First-principles data

Q: What does hybrid DFT (HSE06) give for Mg2AgAuS4 (Cmmm)?
A: The calculated E_g (direct) is 1.194 eV.

Task: estimate the DFT-PBEsol result for yttrium gallium aluminum nitride (YGa3Al2N6) (C222) (remark: without LO-TO splitting).
Answer: top zone-centre optical mode 699 1/cm

Task: estimate the DFT-PBEsol result for hafnium titanium nickel silicide (HfTiNi2Si2) (R3m) (remark: without LO-TO splitting).
Answer: top zone-centre optical mode 357 1/cm

Q: What does DFT (r2SCAN) give for lithium silver indium selenide (LiAgIn2Se4) (I-4)?
A: The elastic constant C13 is 35.91 GPa, the elastic constant C33 is 53.00 GPa, the elastic constant C44 is 20.95 GPa, the ν_VRH is 0.343, the polycrystalline P-wave velocity is 3.440 km/s and the polycrystalline shear wave velocity is 1.681 km/s.

Q: What does PET-OMat-S (machine-learned potential) give for Pd5Cu intermetallic (Cmmm)?
A: The V/N is 14.8 A^3/atom.

Q: What does DFT-PBEsol give for iron nitride (Fe3N2) (R-3c) (120-degree spin ordering)?
A: The a-axis lattice constant is 4.740 Å, the c-axis length is 12.98 Å, the density is 7.716 g cm⁻³ and the mean NN distance is 1.852 Å.

Task: estimate the PET-MAD-S 1.6 (machine-learned potential) result for In6AlP2Sb5 (R3m).
Answer: V/N 31.3 A^3/atom

Q: What does DFT-PBEsol give for Mg7Se6Te (R3m)?
A: The E_f is -1.15 eV/atom.